{"formula": "h-boron nitride", "case": "complex of a B-on-N antisite and a C substitutional on N (BN–CN), at the measured lattice, charge 0, spin 1/2, about C1 symmetry, nucleus: B with 2 N at 1.43 to 1.45 Å and 1 C at 1.54 Å, 2.56 Å from the atom with the most spin", "xc": "r2SCAN on HSE06 geometries", "nuclear quadrupole coupling constant of ¹¹B [MHz]": 3.97, "Voronoi atomic spin population ρ [electrons]": 0.025}